According to optB88-vdW//rev-vdW-DF2, cleavage of hydrogen from surface-bound SiH2Cl, with SiHCl and H both staying adsorbed, on TaSi2(10-12) terminated by silicon (remark: not checked against measurements) has a ΔrE for separately adsorbed species of -0.26 eV.
At the optB88-vdW//r2SCAN+rVV10 level, the reaction [C2H5O]* + Ru(EtCp)2 → EtCp* + [C2H5O]Ru(EtCp) (Ru(EtCp)2 = bis(ethylcyclopentadienyl)ruthenium) at a full inhibitor layer of ethanol (bound by EtOH + OH* → C2H5O* + H2O; 5.4 per nm²), less one molecule per cell, on amorphous Al2O3 with 7.2 OH/nm² (cell footprint 1.11 nm²) (remark: not checked against measurements; one patch of a glass that a learned potential made; the slab has a lower form) shows a reaction energy from the separated reactants to the separated products of 3.44 eV.
According to ωB97M-V//r2SCAN+rVV10, the reaction Ge-H* + Si2H6 → Ge-SiH3* + SiH4 on H-terminated Si0.5Ge0.5(100)-(2×1) (one H per dimer atom) (cell footprint 1.22 nm²) (remark: not checked against measurements; one random arrangement of the alloy) has an E(adsorbed products) − E(separated reactants) of -0.71 eV, a reaction energy from the separated reactants to the separated products of -0.47 eV and a reaction energy for desorption of the gaseous product of 0.24 eV.
At the RPBE//rev-vdW-DF2 level, H2O* → OH* + H* on W(110) (remark: not checked against measurements) shows a ΔrE for separately adsorbed species of -1.08 eV.
According to rev-vdW-DF2, the reaction Al(CH3CH(CH3)O)(N(CH3)2)2* → Al(N(CH3)2)2* + CH3CH(CH3)O* on Al-terminated Al3Ti(110) (remark: this method puts whole depositions too far uphill) has a ΔrE for separately adsorbed species of 0.01 eV.
At the RPBE//rev-vdW-DF2 level, CH2C(O)CHCCH* dissociation into CH2C(O)CHC* and CH* on Mo(110) (remark: not checked against measurements) shows a ΔrE for separately adsorbed species of -0.24 eV.
At the rev-vdW-DF2 level, the reaction CNH* → CN* + H* on Si/Ti-terminated Ti5Si3(0001) (remark: not checked against measurements; the program warned about an electronic state) shows a ΔrE for separately adsorbed species of -1.23 eV.
According to HSE06-D3(BJ)//r2SCAN+rVV10, the reaction CH3* + H* → CH4(g) (recombinative desorption) at two bonded surface atoms (Al-CH3 and N-H) on otherwise uncovered (10-10) surface of GaN (cell cross-section 1.32 nm² parallel to the surface) (remark: not checked against measurements) has a reaction energy to the separated products of 1.67 eV.
At the r2SCAN+rVV10//rev-vdW-DF2 level, C2H6* → 2 CH3* on the Ru/Si-terminated (110) surface of CsCl-type RuSi (remark: not checked against measurements) shows a ΔrE for separately adsorbed species of 0.83 eV.
At the r2SCAN on r2SCAN+rVV10 geometries level, the reaction Al-N + HCl → Al-Cl + H-N of one molecule with one Al-N bond in AlN glass (lowest located in a site search for this bond type) (remark: the same calculation in r2SCAN+rVV10 missed its lab check on reaction energies; a learned potential made the glass; the search is unsure in glasses with a metal; the attacked bond doesn't fully break) shows a ΔE_rxn (vs. free molecule + empty glass, negative = favourable) of -0.38 eV.
According to rev-vdW-DF2, CH3C(CH3)C(CH3)CH3* → CH3C(CH2)C(CH3)CH3* + H* on Ru(10-11) (remark: not checked against measurements) has a ΔrE for separately adsorbed species of -0.60 eV.
According to rev-vdW-DF2, the reaction Al(Me-amd)(CH3)* → Al(CH3)* + Me-amd* on Al-terminated θ-CuAl2(001) (Me-amd: N,N'-dimethylacetamidinate) (remark: this method puts whole depositions too far uphill) has a ΔrE for separately adsorbed species of 0.30 eV.